{"compound": "GeSb2Te", "space_group": "R3m, No. 160", "method": "r2SCAN+rVV10", "ΔEf [eV per atom]": -0.01}
{"compound": "CaYFe2O6", "space_group": "P21/m, No. 11", "method": "r2SCAN+U", "ΔEf [eV per atom]": -2.54}
{"compound": "Ac3P2S", "space_group": "Immm, No. 71", "method": "r2SCAN+rVV10", "ΔEf [eV per atom]": -2.00}
{"compound": "Ag2ZnSiO4", "space_group": "Pc", "method": "r2SCAN meta-GGA", "ΔEf [eV per atom]": -1.60}
{"compound": "Hf6C5As2", "space_group": "P-3m1, No. 164", "method": "r2SCAN+rVV10", "ΔEf [eV per atom]": -0.96}
{"compound": "neodymium aluminate (NdAlO3)", "space_group": "Cmcm, No. 63", "method": "r2SCAN meta-GGA", "ΔEf [eV per atom]": -3.51, "expt.": "NdAlO3 (perovskite, R-3c): formation enthalpy = -1794.1 kJ/mol (298 K)"}
{"compound": "Rh4Ti6N5", "space_group": "P-3m1, No. 164", "system": "without spin polarization", "method": "r2SCAN meta-GGA", "ΔEf [eV per atom]": -1.33}
{"compound": "BaZn2P2", "space_group": "I4/mmm, No. 139", "method": "r2SCAN meta-GGA", "ΔEf [eV per atom]": -0.82}
{"compound": "Ca2SiS4", "space_group": "Fd-3m", "method": "r2SCAN meta-GGA", "ΔEf [eV per atom]": -1.58}
{"compound": "NaNi2SnTe2", "space_group": "P63/mmc, No. 194", "method": "r2SCAN meta-GGA", "ΔEf [eV per atom]": -0.26}
{"compound": "Th2N2Te", "space_group": "I4/mmm, No. 139", "method": "HSEsol", "ΔEf [eV per atom]": -2.04}
{"compound": "Ti4Sn14IrSbO40", "space_group": "P-1", "method": "r2SCANh", "ΔEf [eV per atom]": -2.07}
{"compound": "delta3-molybdenum mononitride", "method": "DFT (PBEsol)", "ΔEf [eV per atom]": -0.60, "expt.": "MoN (phase not stated): formation enthalpy = -17 kcal/mol"}
{"compound": "RbSn2As2", "space_group": "C2/m, No. 12", "method": "r2SCAN+rVV10", "ΔEf [eV per atom]": -0.35}
{"compound": "NaBaB6Se", "space_group": "C2221, No. 20", "method": "r2SCAN meta-GGA", "ΔEf [eV per atom]": -0.64}
{"compound": "PdRuSbTe3", "space_group": "Pca21, No. 29", "method": "r2SCAN+rVV10", "ΔEf [eV per atom]": -0.38}